Computed values

Task: estimate the GGA-PBEsol result for Fe3Co3Ni2 (P2/c) (2 + 2 superlattice).
Answer: Co–neighbour distance averaged over the 12 closest atoms 2.471 Å and Fe–neighbour distance averaged over the 12 closest atoms 2.478 Å